Zn2Ru3FeSi2 [#107] by MACE-MPA-0 (machine-learned potential) -> lowest optical phonon at the zone centre (negative if imaginary) 111.4 cm⁻¹
dhcp copper by PET-OMat-S (machine-learned potential) -> lowest optical phonon at the zone centre (negative if imaginary) 75.86 cm⁻¹
Ga3InCu4O8 [#164] by SevenNet-l3i5 (machine-learned potential) -> elastic constant C44 28.70 GPa, Poisson's ratio (Hill average) 0.350, longitudinal speed of sound in a polycrystal 5.916 km/s, transverse speed of sound in a polycrystal 2.841 km/s, elastic Debye temperature 414.8 K
Ta2O5 (tantalum pentoxide) [#8] by r2SCAN meta-GGA -> lattice constant a 12.67 Å, lattice constant b 7.004 Å, lattice constant c 7.166 Å, density 8.153 g/cm³, mean distance to the nearest neighbour 1.939 Å, β of the conventional cell 121.9 °; vs experiment: Ta2O5 (phase not stated): density 8.2 g/cm³ (printed as specific gravity)